TiCu3P2 in C2/m was studied in r²SCAN+rVV10, where its ρ equals 6.24 g/cm³, its decomposition energy (negative if stable) equals 36 meV atom⁻¹, its cohesive energy equals 4.54 eV per atom and its electronic DOS g(E<sub>F</sub>) equals 0.27 per eV per atom.

Within r²SCAN+rVV10, orthorhombic P<sub>3</sub>O<sub>7</sub> in Pnma is found to have a ρ of 2.93 g/cm³, a decomposition energy (negative if stable) of 7 meV atom⁻¹ and a cohesive energy of 5.17 eV per atom.

ZnIr2S5 in C2/m was studied in r²SCAN+rVV10, where its theoretical smallest direct gap equals 0.41 eV.

orthorhombic GaSbO<sub>4</sub> in Pnc2 (no spin) was studied in r²SCAN, where its average volume per atom equals 10.6 Å³ per atom.

Within r²SCAN+rVV10, zinc-blende LiI is found to have a K<sub>0</sub> of 17 GPa. When LiI (Fm-3m) is measured, the bulk modulus is 16.8 GPa (isothermal, static compression).

Within r²SCAN, rhombohedral Si<sub>2</sub>O<sub>3</sub>F<sub>2</sub> in R-3m is found to have a K<sub>0</sub> of 49 GPa.

Within GGA-PBEsol, orthorhombic NaSrAuHgAs<sub>2</sub> in Pmma is found to have a K<sub>0</sub> of 47 GPa.

orthorhombic HfTa<sub>2</sub>Sn<sub>3</sub> in P2<sub>1</sub>2<sub>1</sub>2<sub>1</sub> was studied in r²SCAN, where its formation energy from the elements equals -0.06 eV per atom.